Simulation summary

r2SCAN-D4/SMD//B3LYP-D4 with no outer waters predicts that the aqueous equilibrium [Hg(C2O4)(H2O)3] + C2O4²⁻ ⇌ [Hg(C2O4)2(H2O)2]²⁻ + H2O (ligand, in any protonation state: oxalate) (remark: the same calculation in ωB97M-V/SMD missed its lab check; the method's mean absolute error on like measurements is 10.1 log units) has a lg K for complex formation at 25 °C of 10.6. ωB97M-V/SMD//B3LYP-D4 with no outer waters predicts that [Rh(H₂O)₆]³⁺ + C₃H₄N₂ ⇌ [Rh(C₃H₄N₂)(H₂O)₅]³⁺ + H₂O in water (ligand, in any protonation state: imidazole) (remark: this method missed its lab check; the method's mean absolute error on like measurements is 9.3 log units) has a lg K for complex formation at 25 °C of 13.4 and a Δ_rG⦵(25 °C) of -76.5 kJ/mol.